[HSE] 4H-SiC, As_Si–Cl_C complex, at the h site of Si and the k site of C, spin moment 1 μB in charge state +3 and 0 μB in charge state +2 (remark: the pair isn't bound at some charges): transition level above valence band (+3/+2) = 0.86 eV, transition level below conduction band (+3/+2) = 2.28 eV
[ωB97M-V/SMD//B3LYP-D4] aqueous PAA + HF oxidation of the Si–Ge bond of SiH2(OH)–GeH3, a SiGe cluster model, +3 explicit H2O, [preassociated etchant] = 1 M, stepwise oxidation (remark: this method missed its lab check; ωB97M-V's barriers for Ge and SiGe are far above those from measured etch rates): Gibbs energy barrier at 25 °C (largest rise from the reactants or any minimum reached first) = 81.3 kJ/mol, log10 of the Eyring rate per bond in s⁻¹ (25 °C, 1 mol/L of preassociated etchant) = -1.4
[PBEsol on HSE06 geometries] baddeleyite-type HfO2, Ca_Hf–S_O complex, charge +1, spin 1/2, on the O site with 3 Hf at a mean 2.08 Å, about C1 symmetry, nucleus: O with 3 Hf at 2.07 to 2.27 Å and 1 Ca at 2.33 Å, 3.27 Å from the atom with the most spin (remark: this charge is never the stable one): isotropic ¹⁷O hyperfine coupling a = -2.70 MHz, axial ¹⁷O hyperfine coupling b (A∥ = a + 2b) = -2.79 MHz, quadrupole coupling eQVzz/h of ¹⁷O = 1.57 MHz, net spin on the atom (in its Voronoi cell) = 0.020 electrons
[r²SCAN] zinc-blende ZnS, vacancy-mediated Cu diffusion on the Zn sublattice, path: the lowest for long-range travel, charge -2 (remark: a rival form or path lies close; a doubtful electronic state; not checked against measurements): migration barrier at a hydrostatic volume change of -1.5% = 1.265 eV, migration barrier at a hydrostatic volume change of +1.5% = 1.312 eV, migration barrier at +2% biaxial strain in the (001) plane in the most favourable orientation = 1.155 eV, migration barrier at -1% strain under uniaxial stress along [110] in the most favourable orientation = 1.277 eV, migration barrier at +1% strain under uniaxial stress along [110] in the most favourable orientation = 1.275 eV
[HSE] hafnium zirconium oxide HfZrO4 in Pc, C_O–H_i complex, on the O sublattice with 2 Hf and 1 Zr neighbours, average bond length 2.11 Å, total magnetization 1 μB for q = 0 and 0 μB for q = -1, in a metastable structure at q = -1 (remark: one charge is never the lowest (negative U); the host also self-traps holes; such barriers missed their lab check, and real ones can be far lower): Marcus capture barrier (hole capture at charge -1) = 0.61 eV
[PBEsol on HSE06 geometries] amorphous Al2O3 on amorphous InGaZnO4, O vacancy with added 2 F (charge 0; 2.4 Å into the amorphous Al2O3 from the interface; nearest its centre are F at 1.8 Å, O at 1.8 Å and Al at 1.8 Å) in a stack (remark: atoms' shifts narrowly missed their lab check; one small model of the interface): initial-state O 1s binding-energy shift caused by the defect (one atom 1.8 Å from the defect's centre) = -0.11 eV, initial-state Al 2p binding-energy shift caused by the defect (one atom 1.8 Å from the defect's centre) = 0.32 eV, initial-state O 1s binding-energy shift caused by the defect (one atom 2.0 Å from the defect's centre) = -0.20 eV, initial-state Al 2p binding-energy shift caused by the defect (one atom 2.9 Å from the defect's centre) = 0.39 eV, initial-state O 1s binding-energy shift caused by the defect (one atom 3.1 Å from the defect's centre) = 0.09 eV, initial-state Ga 2p binding-energy shift caused by the defect (one atom 3.1 Å from the defect's centre) = 0.34 eV
[RPBE on r²SCAN geometries] intermetallic AuAl2 in Fm-3m, Sb diffusion via vacancies, substituting for Al, as a complex with a vacant Al site (remark: not checked against measurements; activation energies built on it missed their lab check): migration barrier (in all three dimensions) = 0.97 eV, top of the highest hop in which the guest moves (above the lowest guest-vacancy pair) = 0.97 eV
[RPBE] aluminum nitride AlN in P6_3mc, ordered alloy with Y on 1 of 4 Al sites, B4 (wurtzite) lattice, electrically neutral P3m1 cell of Al3YN4, layered ordering with all-Y (0001) planes, [-12-10] shear deformation on (10-10), all other stresses held at zero (remark: the cell distorts with no load, and only one orientation of that was followed; a plane has slipped, so the cell is no longer wurtzite): true shear stress (at 1.4% shear strain) = 1.39 GPa, true shear stress (at 3.5% shear strain) = 3.44 GPa, true shear stress (at 7% shear strain) = 6.62 GPa, true shear stress (at 10.5% shear strain) = 9.32 GPa, true shear stress (at 14% shear strain) = 11.4 GPa, true shear stress (at 17.5% shear strain) = 12.7 GPa
[HSE] indium aluminum phosphide InAlP2 in P-4m2, Re_In center: lowest stable charge = -1 e
[rev-vdW-DF2] bare Ag(111) surface, ordered monolayer of the thiol C7H8S (R-SH → RS* + ½ H2, R = benzyl), Γ = 4.63 molecules nm⁻², 2/cell (remark: not checked against measurements; without the metal adatoms that real thiolates bind): reaction energy per molecule (from the uncoated surface and the gas, negative if favourable) = -1.15 eV, reaction energy per area (from the uncoated surface and the gas, negative if favourable) = -5.3 eV/nm²
[HISS] V_P near the interface of an Al2O3 layer on the In-terminated InP(001) surface, 7.9 Å into the InP from interface 2, the lower cation-terminated (001) face of InP against Al2O3, at a site bonded to 4 In (remark: one site in one model; shallow levels aren't counted): stable charge with the Fermi level at the VBM of InP = 3 e, stable charge with the Fermi level at the CBM of InP = -1 e
[rev-vdW-DF2] α-cristobalite SiO2(101) surface with 4.9 single silanol groups per nm², band of the Si-O stretch of OH bonded to Si (mixed with the motion of the slab's own bonds; bend of OH bonded to Si; the lower in wavenumber of 2 such; 2 modes per cell) at the reacting site after the step Mg-O-H* + HfCl4 → Mg-O-HfCl3* + HCl (earlier: MgCp2 binds at O-H and loses Cp as CpH, then H2O replaces the grafted group's Cp with OH, releasing CpH), supercell cross-section 1.6 nm² (remark: the product may have lower forms): mean length of the stretching bonds = 1.643 Å